At the SCAN+rVV10 level, Ba2ScAuO4 (space group No. 123) (lattice parameters set to Ba2ScAgO4 values) shows a calculated bandgap energy of 2.16 eV.

At the LDA+U level, SrPbV2O8 (space group No. 147) shows a calculated bandgap energy of 2.44 eV.

According to DFT-HSE06, Ga6N2P3As (space group No. 156) ((0001) in-plane biaxial strain of +2%) has a calculated bandgap energy of 0.00 eV.

According to DD-PBE0, RbAcTe2 (space group No. 194) has a calculated bandgap energy of 3.02 eV.